r2SCAN predicts that rhombohedral Sr7Y6SF30 (space group R-3) has a mean Bader atomic volume of strontium of 15.9 Å³, a mean Bader atomic volume of yttrium of 11.6 Å³, a mean Bader atomic volume of sulfur of 24.3 Å³ and a mean Bader atomic volume of fluorine of 12.9 Å³.
r2SCAN gives monoclinic AgBiSn2S4 (space group P2/m) a mean Bader atomic volume of silver of 19.4 Å³, a mean Bader atomic volume of bismuth of 22.5 Å³, a mean Bader atomic volume of tin of 21.6 Å³ and a mean Bader atomic volume of sulfur of 25.4 Å³.
r2SCAN gives tetragonal VPd3Pt4 (space group I4/mmm) a mean Bader atomic volume of vanadium of 9.0 Å³, a mean Bader atomic volume of palladium of 14.2 Å³ and a mean Bader atomic volume of platinum of 16.7 Å³.
r²SCAN+rVV10 predicts that rhombohedral GaZr4S8 (space group R-3m) has a mean Bader atomic volume of gallium of 16.6 Å³, a mean Bader atomic volume of zirconium of 12.6 Å³ and a mean Bader atomic volume of sulfur of 28.7 Å³.
r2SCAN predicts that monoclinic sodium diuranate (Na2U2O7) (space group C2/m) has a mean Bader atomic volume of sodium of 9.0 Å³, a mean Bader atomic volume of uranium of 14.6 Å³ and a mean Bader atomic volume of oxygen of 16.2 Å³.
r2SCAN gives Ag5In6 (space group C2/m) a mean Bader atomic volume of silver of 20.1 Å³ and a mean Bader atomic volume of indium of 23.0 Å³.
r²SCAN+rVV10 gives orthorhombic C11H21AuCl4N2 (space group Cmc21) a mean Bader atomic volume of nitrogen of 10.5 Å³, a mean Bader atomic volume of hydrogen of 6.7 Å³, a mean Bader atomic volume of gold of 22.1 Å³, a mean Bader atomic volume of carbon of 8.9 Å³ and a mean Bader atomic volume of chlorine of 30.5 Å³.
r2SCAN predicts that tetragonal ordered MgIn0.5Al0.5 (space group P4/mmm) has a mean Bader atomic volume of magnesium of 7.4 Å³, a mean Bader atomic volume of indium of 34.4 Å³ and a mean Bader atomic volume of aluminum of 33.9 Å³.
r²SCAN+U predicts that hexagonal Li8CoO6 (space group P63cm) has a mean Bader atomic volume of lithium of 3.0 Å³, a mean Bader atomic volume of cobalt of 9.0 Å³ and a mean Bader atomic volume of oxygen of 17.7 Å³.
r²SCAN+rVV10 gives monoclinic Tl2NdTbSe4 (space group P2/m) a mean Bader atomic volume of thallium of 30.9 Å³, a mean Bader atomic volume of neodymium of 19.9 Å³, a mean Bader atomic volume of terbium of 17.2 Å³ and a mean Bader atomic volume of selenium of 34.3 Å³.
r²SCAN+rVV10 predicts that orthorhombic GaSCl (space group Pmn21) has a mean Bader atomic volume of gallium of 12.0 Å³, a mean Bader atomic volume of sulfur of 27.1 Å³ and a mean Bader atomic volume of chlorine of 31.2 Å³.
r2SCAN predicts that orthorhombic CaLaRhCu (space group Amm2) has a mean Bader atomic volume of calcium of 15.0 Å³, a mean Bader atomic volume of lanthanum of 24.4 Å³, a mean Bader atomic volume of rhodium of 29.0 Å³ and a mean Bader atomic volume of copper of 25.6 Å³.
r2SCAN gives HfZrNiSi2 (space group C2/m) a mean Bader atomic volume of hafnium of 13.9 Å³, a mean Bader atomic volume of zirconium of 14.9 Å³, a mean Bader atomic volume of nickel of 14.1 Å³ and a mean Bader atomic volume of silicon of 17.9 Å³.
r2SCAN gives monoclinic MgHfNb2N4 (space group P2/m) a mean Bader atomic volume of magnesium of 4.5 Å³, a mean Bader atomic volume of hafnium of 10.3 Å³, a mean Bader atomic volume of niobium of 11.2 Å³ and a mean Bader atomic volume of nitrogen of 12.2 Å³.
r2SCAN predicts that monoclinic Ca2Ir2Zn3Sn (space group Cm) has a mean Bader atomic volume of calcium of 14.1 Å³, a mean Bader atomic volume of iridium of 26.7 Å³, a mean Bader atomic volume of zinc of 18.0 Å³ and a mean Bader atomic volume of tin of 24.5 Å³.
r²SCAN+U predicts that fergusonite cerium niobate has a mean Bader atomic volume of cerium of 16.9 Å³, a mean Bader atomic volume of niobium of 9.9 Å³ and a mean Bader atomic volume of oxygen of 13.8 Å³.
r2SCAN predicts that hexagonal TiAuIn (space group P63/mmc) has a mean Bader atomic volume of titanium of 12.7 Å³, a mean Bader atomic volume of gold of 25.0 Å³ and a mean Bader atomic volume of indium of 18.8 Å³.
r2SCAN gives orthorhombic Ca2IrCuAl4 (space group Amm2) a mean Bader atomic volume of calcium of 14.2 Å³, a mean Bader atomic volume of iridium of 39.8 Å³, a mean Bader atomic volume of copper of 27.7 Å³ and a mean Bader atomic volume of aluminum of 15.0 Å³.
r²SCAN+rVV10 gives C7H10N2O2 (space group P-1) a mean Bader atomic volume of carbon of 7.0 Å³, a mean Bader atomic volume of hydrogen of 5.7 Å³, a mean Bader atomic volume of oxygen of 17.5 Å³ and a mean Bader atomic volume of nitrogen of 13.4 Å³.
r²SCAN+U+rVV10 predicts that monoclinic KSrCoBr5 (space group C2/c) has a mean Bader atomic volume of potassium of 23.7 Å³, a mean Bader atomic volume of strontium of 19.5 Å³, a mean Bader atomic volume of cobalt of 14.2 Å³ and a mean Bader atomic volume of bromine of 43.9 Å³.
r2SCAN gives monoclinic Ba8PtAg2 (space group C2/m) a mean Bader atomic volume of barium of 49.3 Å³, a mean Bader atomic volume of platinum of 50.3 Å³ and a mean Bader atomic volume of silver of 56.1 Å³.
r2SCAN gives tetragonal MgFeRh14 (space group P4/mmm) a mean Bader atomic volume of magnesium of 4.8 Å³, a mean Bader atomic volume of iron of 10.2 Å³ and a mean Bader atomic volume of rhodium of 14.7 Å³.
r²SCAN+rVV10 predicts that monoclinic AlC4N2H4Br3 (space group C2/c) has a mean Bader atomic volume of aluminum of 4.7 Å³, a mean Bader atomic volume of carbon of 9.6 Å³, a mean Bader atomic volume of nitrogen of 13.1 Å³, a mean Bader atomic volume of hydrogen of 5.4 Å³ and a mean Bader atomic volume of bromine of 39.7 Å³.
r2SCAN predicts that orthorhombic La2NiSi (space group Amm2) has a mean Bader atomic volume of lanthanum of 25.3 Å³, a mean Bader atomic volume of nickel of 21.0 Å³ and a mean Bader atomic volume of silicon of 25.1 Å³.